Simulation summary

ZrNbC2 (space group P4/mmm) was studied in DFT (PBEsol), where its DOS near E_F (about ±0.2 eV) equals 0.310 states/eV per atom, its average Fermi velocity equals 6.696 10⁵ m/s, its G_VRH equals 201.4 GPa, its Hill-averaged Young's modulus equals 486.4 GPa, its elastic tensor component C11 equals 528.3 GPa and its elastic tensor component C12 equals 188.2 GPa. Experiment gives Zr0.5Nb0.5C (alloy, Fm-3m) a Young's modulus of 451 GPa (before irradiation).